formula; system; theory; remark; adsorption energy (negative if bound) [eV]
Ta(NtBu)(NEt2)3 adsorbed on hydroxylated anatase TiO2(001), with 4.7 terminal OH per nm²; molecular adsorption, coverage 0.39 nm⁻²; rev-vdW-DF2//r2SCAN+rVV10; "not checked against measurements; the real surface's reconstruction is left out; at best metastable, as a reacted form is lower in r2SCAN+rVV10"; -1.15